Calculated properties

DFT-r2SCAN gives Ca7MgZr12O32 (Cm) a shear modulus of 41 GPa and a Young's modulus of 111 GPa. DFT-r2SCAN predicts that NaCeMo2O8 (I-4) has a shear modulus of 33 GPa and a Young's modulus of 87 GPa. r²SCAN+rVV10 predicts that La3Zn4Si4 (Immm) has a shear modulus of 63 GPa and a Young's modulus of 153 GPa. DFT-r2SCAN gives Pd3Tl2P (Cmcm) a shear modulus of 27 GPa and a Young's modulus of 74 GPa. DFT-r2SCAN gives Fe3Sn7 (Im-3m) a shear modulus of 27 GPa and a Young's modulus of 69 GPa. r²SCAN+rVV10 gives AgUF6 (P42/mcm) a shear modulus of 7 GPa and a Young's modulus of 19 GPa. r²SCAN+rVV10 gives Ca2PO3N (Pnma) a shear modulus of 49 GPa and a Young's modulus of 128 GPa. r²SCAN+rVV10 predicts that AgMgInSe3 (Cm) has a shear modulus of 13 GPa and a Young's modulus of 37 GPa.